Task: estimate the r2SCAN + SOC result for holes in melilite-type La₂Be₂GeO₇.
Answer: Seebeck coefficient at 300 K (doping 1e+18 per cm³) 610 μV/K, Seebeck coefficient at 300 K (doping 1e+19 per cm³) 413 μV/K, Seebeck coefficient at 300 K (doping 1e+20 per cm³) 222 μV/K and Seebeck coefficient at 300 K (doping 1e+21 per cm³) 71 μV/K

Task: estimate the r2SCAN+rVV10 result for rhombohedral Nd1 Rb1 S2 (space group R3̄m).
Answer: isochoric specific heat at 298 K 0.322 J/(g K)

Q: What does r2SCAN+rVV10 give for monoclinic S2 Se2 Si1 Sr2 (space group P2₁/m)?
A: The rms displacement along one axis at 0 K (Sr) is 0.047 Å, the rms displacement along one axis at 0 K (Si) is 0.048 Å, the rms displacement along one axis at 0 K (Se) is 0.049 Å and the rms displacement along one axis at 0 K (S) is 0.054 Å.

Q: What does DFT (r2SCAN) give for Mg₃B₇O₁₃F boracite (remark: signs depend on the cell's orientation)?
A: The electrons' part of the Pockels coefficient (r33) is 0.53 pm/V, the electrons' part of the Pockels coefficient (r51) is -0.18 pm/V, the electrons' part of the Pockels coefficient (r22) is 0.19 pm/V and the electrons' part of the Pockels coefficient (r13) is -0.18 pm/V.